{"formula": "hexagonal Na6PBi", "sg": "#187", "xc": "PET-MAD-S 1.6 (machine-learned potential)", "bulk modulus [GPa]": 21}